We ran DFT (PBE) on half-Heusler HfRuSb and found that its net spin moment is 0.00 Bohr magnetons per atom.